First-principles data

## Mg2HgCd2S5 [I-4m2], at 1.5 GPa
r2SCAN+rVV10 results
theoretical smallest direct gap: 1.591 eV

## B₃N₂P [I-4m2, tetragonal], at 3 GPa
DSH results
theoretical smallest direct gap: 2.708 eV

## LiKMoO₄ [I-4, tetragonal]
DD-r2SCANH results
theoretical smallest direct gap: 8.801 eV

## B₄PAsSb₂ [Pmm2, orthorhombic]
hybrid DFT (HSE06) results
theoretical smallest direct gap: 0.945 eV